At the PET-OMat-S (machine-learned potential) level, O8TiV2W [Cmmm] shows a lowest optical phonon at the zone centre (negative if imaginary) of -34.92 cm⁻¹.
At the SevenNet-0 (machine-learned potential) level, AuGe3La2Si3 [Amm2] shows a lowest optical phonon at the zone centre (negative if imaginary) of -124.7 cm⁻¹.
At the PET-OMAD-S (machine-learned potential) level, Tl [P63/mmc] (-0.5% biaxial strain in the (0001) plane) shows a lowest optical phonon at the zone centre (negative if imaginary) of 25.58 cm⁻¹.
According to PET-OMat-S (machine-learned potential), S4SnZr [Cmmm] has a lowest optical phonon at the zone centre (negative if imaginary) of -39.24 cm⁻¹.
According to DFT-PBEsol, ordered Ga0.25Al0.75Sb0.5As0.5 [Pm] (uniaxial strain ∥ [010]: +1%) has a lowest optical phonon at the zone centre (negative if imaginary) of 48.15 cm⁻¹.
According to DFT-PBE, a sheet of ZrSe2 has a lowest optical phonon at the zone centre (negative if imaginary) of 94.40 cm⁻¹.
At the SevenNet-0+D3(BJ) (machine-learned potential) level, ordered Sn0.25Ge0.25Si0.5O2 [Cmm2] shows a lowest optical phonon at the zone centre (negative if imaginary) of 156.7 cm⁻¹.
According to DFT-PBEsol, AlCuIr [F-43m] has a lowest optical phonon at the zone centre (negative if imaginary) of 179.6 cm⁻¹.
According to PBE+D3(BJ), In2SeS [P3m1] (at 1.5 GPa) has a lowest optical phonon at the zone centre (negative if imaginary) of 28.07 cm⁻¹.
According to DFT-PBEsol, TeO3 [R-3c] (-4.5% biaxial strain in the (0001) plane, other dimensions held) has a lowest optical phonon at the zone centre (negative if imaginary) of 200.1 cm⁻¹, a mean electronic relative permittivity of 5.102 and a long-wavelength refractive index (mean over directions) of 2.259.
According to PET-OMat-S+D3(BJ) (machine-learned potential), Al2N7Sc4Y [R3m] has a lowest optical phonon at the zone centre (negative if imaginary) of 88.64 cm⁻¹.
According to DFT-PBEsol, ordered InP0.5As0.5 [Pm] has a lowest optical phonon at the zone centre (negative if imaginary) of 39.97 cm⁻¹.
At the PBEsol+D3 level, Ca2Cl2O2Zn [I4/mmm] (P = 10 GPa) shows a lowest optical phonon at the zone centre (negative if imaginary) of 128.0 cm⁻¹.
At the GFN1-xTB (tight binding) level, ordered Ga0.5Al0.5P [P-4m2] (P = 1.5 GPa) shows a lowest optical phonon at the zone centre (negative if imaginary) of 103.0 cm⁻¹.
According to DFT-PBEsol, wurtzite GaN [P63mc] (+1% uniaxial strain along [1-100]) has a lowest optical phonon at the zone centre (negative if imaginary) of 137.7 cm⁻¹.
At the PET-MAD-S 1.6+D3(BJ) (machine-learned potential) level, Al2As3Ga [P3m1] ((0001) plane strained biaxially by +2.4%) shows a lowest optical phonon at the zone centre (negative if imaginary) of 62.90 cm⁻¹.
According to PET-MAD-S 1.6 (machine-learned potential), B2 CoGa [Pm-3m] (+1.6% uniaxial strain along [111]) has a lowest optical phonon at the zone centre (negative if imaginary) of 223.3 cm⁻¹.
At the MACE-MPA-0 (machine-learned potential) level, ordered Pb3Mg0.5Zn0.5Se4 [P2/m] shows a lowest optical phonon at the zone centre (negative if imaginary) of -43.96 cm⁻¹.
According to rev-vdW-DF2, nickel bromide [R-3m] has a lowest optical phonon at the zone centre (negative if imaginary) of 102.9 cm⁻¹.
At the DFT-r2SCAN level, TiTaC2 [Pmmn] shows a lowest optical phonon at the zone centre (negative if imaginary) of 121.2 cm⁻¹.
According to MACE-MPA-0 (machine-learned potential), CMoNbSi [Pmm2] has a lowest optical phonon at the zone centre (negative if imaginary) of 95.96 cm⁻¹.
At the PET-MAD-S 1.6 (machine-learned potential) level, ordered Hf1.5Ti0.5AlC [P3m1] shows a lowest optical phonon at the zone centre (negative if imaginary) of 61.46 cm⁻¹.
At the SevenNet-l3i5 (machine-learned potential) level, t-zirconia (+3.6% equibiaxial strain in (001), other strain components zero) shows a lowest optical phonon at the zone centre (negative if imaginary) of -84.25 cm⁻¹.
According to PET-OMat-S (machine-learned potential), TaW7 [P2/m] has a lowest optical phonon at the zone centre (negative if imaginary) of 94.99 cm⁻¹.
According to PET-OMAD-S+D3(BJ) (machine-learned potential), AlBiGa2N4 [Pm] has a lowest optical phonon at the zone centre (negative if imaginary) of 84.33 cm⁻¹.
According to DFT-PBEsol, Ga2La [P6/mmm] (remark: doubtful) has a lowest optical phonon at the zone centre (negative if imaginary) of 61.49 cm⁻¹.
At the MACE-MPA-0 (machine-learned potential) level, ordered Ti2Mg0.5Zn0.5S4 [F-43m] shows a lowest optical phonon at the zone centre (negative if imaginary) of 44.86 cm⁻¹.
At the PET-OMAD-S+D3(BJ) (machine-learned potential) level, Li3N [P6/mmm] shows a lowest optical phonon at the zone centre (negative if imaginary) of -110.1 cm⁻¹.
According to PET-OMat-S (machine-learned potential), Zr2Hf3N5 [R-3m] has a lowest optical phonon at the zone centre (negative if imaginary) of 79.08 cm⁻¹.
At the PBEsol+D3 level, ordered Mg0.5Zn0.5O [R-3m] (uniaxial strain ∥ [11-20]: +1%) shows a lowest optical phonon at the zone centre (negative if imaginary) of 120.3 cm⁻¹.
At the PET-OMAD-S (machine-learned potential) level, Ba2LaTaO6 [R-3] (+4.5% biaxial strain in the (0001) plane, other dimensions held) shows a lowest optical phonon at the zone centre (negative if imaginary) of 51.95 cm⁻¹.
According to PET-OMAD-S (machine-learned potential), PbSe2Sn [R-3m] has a lowest optical phonon at the zone centre (negative if imaginary) of 34.81 cm⁻¹.